Calculated properties

* gas-phase ligand exchange Ru(acac)2(CO)2 + BH3 → RuH(acac)(CO)2 + BH2OC(CH3)(CHC(CH3)(O)), acac: acetylacetonate: ωB97M-V//ωB97X-D3(BJ) (ωB97X-V for some structures) (remark: not checked against measurements) 298 K enthalpy of the transition structure for elementary step 1 of 2 on the singlet PES relative to infinitely separated reactants -19.4 kJ/mol
* the gas-phase ligand exchange Rh(CH2CHCH2)3 + TiCl4 → Rh(CH2CHCH2)2Cl + Ti(CH2CHCH2)Cl3: r2SCAN-D4//ωB97X-D3(BJ) (remark: not checked against measurements; part of the path wasn't followed, so the barrier may be higher; a lower saddle may exist) 298 K enthalpy of the transition structure for elementary step 2 of 2 on the singlet PES relative to infinitely separated reactants 62.1 kJ/mol
* gas-phase reaction CoCp(CO)2 + SiF(OSiH3)3 → CoF(CO)2 + Si(OSiH3)3(cyclo[CHCHCHCHCH]), second reactant: a molecular model of a fluoride; surface modeled: silica: ωB97M-V//ωB97X-D3(BJ) (remark: not checked against measurements; another of the model's groups binds in the highest saddle, which may lie too low) enthalpy change from the isolated reactants to the transition state of step 2 of 2 on the S = 1 surface at 298 K 126.4 kJ/mol
* gas-phase conversion of IrCl3 to Ir(NH2NH)Cl2 via protonolysis by N2H4 with release of HCl: CCSD(T)//ωB97X-D3(BJ) (remark: the same calculation in ωB97M-V missed its lab check on activation energies; strong spin-orbit coupling is left out; its basis overbinds saddles with such heavy atoms, so the barrier is probably too low) enthalpy change from the isolated reactants to the transition state of step 2 of 2 on the S = 1 surface at 298 K -69.8 kJ/mol
* gas-phase ligand exchange Ir(Me-amd)(CO)2 + AlCl3 → IrCl(CO)2 + Al(Me-amd)Cl2, Me-amd: N,N'-dimethylacetamidinate: PBE0-D3(BJ)//ωB97X-D3(BJ) (remark: not checked against measurements) 298 K enthalpy of the transition structure for elementary step 1 of 2 on the singlet PES relative to infinitely separated reactants -119.8 kJ/mol
* the gas-phase ligand exchange Ta((CH3)3CN)(N(CH3)2)3 + SiH2I2 → Ta((CH3)3CN)(N(CH3)2)2I + SiH2IN(CH3)2: ωB97M-V//ωB97X-D3(BJ) (remark: not checked against measurements; a far lower saddle may exist) 298 K enthalpy of the transition structure for elementary step 2 of 2 on the singlet PES relative to infinitely separated reactants -20.8 kJ/mol
* gas-phase oxidative addition Ir(C2H4)Cp + CH4 → IrH(C2H4)(CH3)Cp: PBE0-D3(BJ)//ωB97X-D3(BJ) (remark: the same calculation in ωB97M-V missed its lab check on activation energies) 298 K enthalpy of the transition structure for elementary step 2 of 2 on the singlet PES relative to infinitely separated reactants -34.1 kJ/mol
* gas-phase ligand exchange Ti(N(CH3)2)4 + SiH2I2 → Ti(N(CH3)2)3I + SiH2IN(CH3)2: PW6B95-D3(BJ)//ωB97X-D3(BJ) (remark: not checked against measurements; part of the path wasn't followed, so the barrier may be higher) enthalpy of the singlet transition state relative to the separated reactants at 298 K -24.7 kJ/mol
* gas-phase formation of WO(CH3)Cl3 and Ga(CH3)2Cl from WOCl4 and Ga(CH3)3 via ligand exchange: PBE0-D3(BJ)//ωB97X-D3(BJ) (remark: not checked against measurements; one step's saddle wasn't found in DFT) 298 K enthalpy of the transition structure for elementary step 2 of 2 on the singlet PES relative to infinitely separated reactants -2.2 kJ/mol
* gas-phase metathesis CpMo(CO)₂(C₃H₅) + AlH(CH3)2 → CpMo(CO)₂H + Al(CH2CHCH2)(CH3)2: PBE0-D3(BJ)//ωB97X-D3(BJ) (remark: not checked against measurements) 298 K enthalpy of the transition structure for elementary step 1 of 2 on the singlet PES relative to infinitely separated reactants 62.5 kJ/mol
* gas-phase formation of RuOClF3 and Al(CH3)2F from RuOF4 and Al(CH3)2Cl via ligand exchange: r2SCAN-D4//ωB97X-D3(BJ) (remark: not checked against measurements) 298 K enthalpy of the transition structure for elementary step 1 of 2 on the singlet PES relative to infinitely separated reactants -54.7 kJ/mol
* gas-phase silylation Rh(EtCp)(cod) + SiH4 → Rh(SiH3)(cod) + EtCpH, EtCpH: 1-ethylcyclopentadiene, cod: 1,5-cyclooctadiene: ωB97M-V//ωB97X-D3(BJ) (remark: not checked against measurements; part of the path wasn't followed, so the barrier may be higher; a lower saddle may exist) 298 K enthalpy of the transition structure for elementary step 2 of 2 on the singlet PES relative to infinitely separated reactants 144.7 kJ/mol
* gas-phase ligand exchange PtH(CH3)2Cp + AlH3 → PtH2(CH3)Cp + AlH2(CH3): r2SCAN-D4//ωB97X-D3(BJ) (remark: not checked against measurements) 298 K enthalpy of the transition structure for elementary step 1 of 2 on the singlet PES relative to infinitely separated reactants 18.9 kJ/mol
* gas-phase reaction Hf(MeCp)2(CH3)2 + HOSiH2OSiH2OH → Hf(OSiH2OSiH2OH)(MeCp)2(CH3) + CH4, path: direct proton transfer from the second OH; second reactant: a molecular model of a pair of neighbouring silanols; surface modeled: silica: PW6B95-D3(BJ)//ωB97X-D3(BJ) (remark: not checked against measurements) 298 K enthalpy of the transition structure for elementary step 1 of 2 on the singlet PES relative to infinitely separated reactants -1.5 kJ/mol
* the gas-phase silylation Ir(acac)(cod) + SiH2Cl2 → Ir(SiHCl2)(cod) + Hacac, Hacac: acetylacetone (enol), acac: acetylacetonate, cod: 1,5-cyclooctadiene: PW6B95-D3(BJ)//ωB97X-D3(BJ) (remark: not checked against measurements) 298 K enthalpy of the transition structure for elementary step 1 of 2 on the singlet PES relative to infinitely separated reactants 0.5 kJ/mol
* gas-phase formation of NbClI4 and TiCl3I from NbI5 and TiCl4 via ligand exchange: ωB97M-V//ωB97X-D3(BJ) (remark: not checked against measurements) 298 K enthalpy of the transition structure for elementary step 2 of 2 on the singlet PES relative to infinitely separated reactants -6.5 kJ/mol
* the gas-phase addition VOCl3 + BCl3 → V(BCl2O)Cl4: PW6B95-D3(BJ)//ωB97X-D3(BJ) (remark: not checked against measurements) 298 K enthalpy of the transition structure for elementary step 1 of 2 on the singlet PES relative to infinitely separated reactants 45.9 kJ/mol
* formation of Rh(GeH2Cl)Cl2 from RhCl3 and GeH2 via gas-phase insertion: CCSD(T)//ωB97X-D3(BJ) (remark: the same calculation in ωB97M-V missed its lab check on activation energies; a ground state's spin is unsure; its basis overbinds saddles with such heavy atoms, so the barrier is probably too low) 298 K enthalpy of the transition structure for elementary step 2 of 2 on the singlet PES relative to infinitely separated reactants -321.0 kJ/mol
* the gas-phase protolysis Ti(CH3)2Cp2 + HI → Ti(CH3)2CpI + CpH: PBE0-D3(BJ)//ωB97X-D3(BJ) (remark: the same calculation in ωB97M-V missed its lab check on activation energies) 298 K enthalpy of the transition structure for elementary step 2 of 2 on the singlet PES relative to infinitely separated reactants 104.9 kJ/mol
* gas-phase conversion of W(NH2)3Cl3 to W(NH2)4Cl2 via protonolysis by NH3 with release of HCl: ωB97M-V//ωB97X-D3(BJ) (ωB97X-V for some structures) (remark: this method missed its lab check on activation energies) 298 K enthalpy of the transition structure for elementary step 1 of 2 on the singlet PES relative to infinitely separated reactants 12.1 kJ/mol
* the gas-phase oxidative addition CuI + N2H4 → Cu(NH2)2I: PW6B95-D3(BJ)//ωB97X-D3(BJ) (remark: the same calculation in ωB97M-V missed its lab check on activation energies; spin-contaminated; part of the path wasn't followed, so the barrier may be higher) enthalpy of the singlet transition state relative to the separated reactants at 298 K 19.6 kJ/mol
* the gas-phase ligand exchange RuH2Cl2 + SiH4 → RuH3Cl + SiH3Cl: r2SCAN-D4//ωB97X-D3(BJ) (remark: not checked against measurements; DFT didn't confirm the whole path) 298 K enthalpy of the transition structure for elementary step 2 of 2 on the singlet PES relative to infinitely separated reactants 14.0 kJ/mol
* the gas-phase ligand exchange SiH(OCH3)3 + SiH4 → SiH2(OCH3)2 + SiH3OCH3: CCSD(T)//ωB97X-D3(BJ) (remark: not checked against measurements; part of the path wasn't followed, so the barrier may be higher) enthalpy of the singlet transition state relative to the separated reactants at 298 K 106.6 kJ/mol
* the gas-phase ligand exchange PtH(CH3)(cod) + SiH4 → PtH2(cod) + SiH3CH3, cod: 1,5-cyclooctadiene: ωB97M-V//ωB97X-D3(BJ) (remark: not checked against measurements) 298 K enthalpy of the transition structure for elementary step 2 of 2 on the singlet PES relative to infinitely separated reactants 77.6 kJ/mol
* gas-phase conversion of SiH2INH2 to SiH2(NH2)2 via protonolysis by NH3 with release of HI: CCSD(T)//ωB97X-D3(BJ) (remark: the same calculation in ωB97M-V missed its lab check on activation energies; a lower saddle may exist; its basis overbinds saddles with such heavy atoms, so the barrier is probably too low) 298 K enthalpy of the transition structure for elementary step 2 of 2 on the singlet PES relative to infinitely separated reactants 6.8 kJ/mol
* the gas-phase oxygen transfer Ir(EtCp)(CO) + N2O → IrO(EtCp)(CO) + N2: ωB97M-V//ωB97X-D3(BJ) (remark: this method missed its lab check on activation energies; strong spin-orbit coupling is left out; a far lower saddle may exist) 298 K enthalpy of the transition structure for elementary step 1 of 2 on the singlet PES relative to infinitely separated reactants -28.8 kJ/mol
* the gas-phase ligand exchange Ir(acac)(cod) + TiCl4 → Ir(cod)Cl + Ti(acac)Cl3, acac: acetylacetonate, cod: 1,5-cyclooctadiene: ωB97M-V//ωB97X-D3(BJ) (remark: not checked against measurements) 298 K enthalpy of the transition structure for elementary step 2 of 2 on the singlet PES relative to infinitely separated reactants -3.3 kJ/mol
* gas-phase ligand exchange TiCpCl3 + AlH3 → TiHCl3 + AlH2Cp: PW6B95-D3(BJ)//ωB97X-D3(BJ) (remark: not checked against measurements; one step's saddle wasn't found in DFT) 298 K enthalpy of the transition structure for elementary step 1 of 2 on the singlet PES relative to infinitely separated reactants 17.8 kJ/mol
* formation of Cu(SiF2I) from CuI and SiF2 via gas-phase insertion: PBE0-D3(BJ)//ωB97X-D3(BJ) (remark: the same calculation in ωB97M-V missed its lab check on activation energies; part of the path wasn't followed, so the barrier may be higher) enthalpy of the singlet transition state relative to the separated reactants at 298 K -102.5 kJ/mol
* the gas-phase ligand exchange WH3Cl2 + AlH3 → WH4Cl + AlH2Cl: PBE0-D3(BJ)//ωB97X-D3(BJ) (remark: not checked against measurements; one step's saddle wasn't found in DFT; part of the path wasn't followed, so the barrier may be higher; strong spin-orbit coupling is left out) transition-state enthalpy at 298 K relative to the separated reactants, doublet path, step 1 of 2 -145.1 kJ/mol
* gas-phase formation of Ta(CH3)4Cl and Ga(CH3)2Cl from Ta(CH3)3Cl2 and Ga(CH3)3 via ligand exchange: PBE0-D3(BJ)//ωB97X-D3(BJ) (remark: not checked against measurements; a lower saddle may exist) 298 K enthalpy of the transition structure for elementary step 1 of 2 on the singlet PES relative to infinitely separated reactants 12.0 kJ/mol
* gas-phase exchange Mo(CH2CHCH2)Cp(CO)2 + TiCl4 = MoCpCl(CO)2 + Ti(CH2CHCH2)Cl3: PBE0-D3(BJ)//ωB97X-D3(BJ) (remark: not checked against measurements) 298 K enthalpy of the transition structure for elementary step 2 of 2 on the singlet PES relative to infinitely separated reactants 150.9 kJ/mol